Computed values

* bis(cyclopentadienyl)ruthenium adsorbed on a bare Ti(0001) slab, molecular adsorbate, areal density 0.84 nm⁻²: r2SCAN+rVV10 (remark: partly dissociated, with a bond stretched by over 18%; may include a change of the slab's magnetic state; the slab's magnetism is unchecked; the slab's magnetism is probably much exaggerated; at best metastable, as a reacted form is lower in r2SCAN+rVV10) work function change on adsorption -0.87 eV, magnitude of the adsorbate's Hirshfeld spin moment 0.48 μB
* Al(CH3CH(CH2)CH3)(dmap) adsorbed on Al-terminated θ-CuAl2(001), dmap: 1-dimethylamino-2-propoxide: rev-vdW-DF2 work function change on adsorption (one adsorbate per 1.83 nm²) -0.94 eV, highest harmonic wavenumber of the adsorbate 3055 cm-1
* Sc(cyclo[C(CH2)CHCHCHCH]) adsorbed on Al/Sc-terminated Al3Sc(111) precovered with 12.1 N per nm², in-plane cell area 1.16 nm²: rev-vdW-DF2 (remark: the surface itself rearranges; the layer rearranges into a lower form than its reference; may include a further rebuilding of the surface) work function change on adsorption 0.13 eV, highest harmonic wavenumber of the adsorbate 3127 cm-1
* Ta(CH3O)5 on Al-terminated Al3Ta(110) with 7.5 preadsorbed CH3 per nm², in-plane cell area 1.86 nm²: rev-vdW-DF2 work function change on adsorption -0.10 eV, highest harmonic wavenumber of the adsorbate 2985 cm-1